Crystal, Space group, System, Method, Remark, Result
GaAl2As2Sb, Imm2, +1.2% biaxial strain in the (010) plane, PET-OMAD-S (machine-learned potential), -, mean lattice thermal conductivity at 300 K 25.34 W/(m K); mean lattice thermal conductivity at 300 K with a single isotope of each element 25.66 W/(m K)
GaB2N2P, I-4m2, -, PET-OMat-S (machine-learned potential), doubtful, mean lattice thermal conductivity at 300 K 30.34 W/(m K); lattice thermal conductivity across the c axis at 300 K 34.67 W/(m K); lattice thermal conductivity along the c axis at 300 K 21.66 W/(m K); mean lattice thermal conductivity at 300 K with a single isotope of each element 31.59 W/(m K)
ordered ZnS0.5Se0.5, Pmn2_1, -, PET-OMat-S (machine-learned potential), -, mean lattice thermal conductivity at 300 K 13.54 W/(m K); mean lattice thermal conductivity at 300 K with a single isotope of each element 14.11 W/(m K)
CdHg3S4, I-42m, -, PET-OMat-S+D3(BJ) (machine-learned potential), -, mean lattice thermal conductivity at 300 K 0.954 W/(m K); lattice thermal conductivity across the c axis at 300 K 0.973 W/(m K); lattice thermal conductivity along the c axis at 300 K 0.915 W/(m K); mean lattice thermal conductivity at 300 K with a single isotope of each element 0.958 W/(m K)